DFT results

With PBE, we obtain for Ga incorporated on the Co sublattice (GaCo) in orthorhombic CoNiGeSi in Pmn2_1 (12.5% Ga substitution) a mean density of states in a window of roughly ±0.4 eV centred on EF of 0.329 states/eV per atom.
Calculations on a neutral S-on-Se antisite defect (SSe) (next to 3 Cd and 1 Zn) in trigonal CdZn5S3Se3 in P3m1 (36-atom simulation cell, with respect to the elemental phases) with PET-OMat-S (machine-learned potential) yield a defect formation energy of -0.28 eV.
With RPBE, we obtain for trigonal chromium iron telluride CrFeTe2 in P-3m1 (remark: doubtful: it includes the strain energy of another functional's geometry) a formation energy of 0.07 eV per atom.
Calculations on orthorhombic ordered Ta0.25Nb0.75O2 in Cmmm with PBE yield a mean density of states in a window of roughly ±0.4 eV centred on EF of 0.484 states/eV per atom.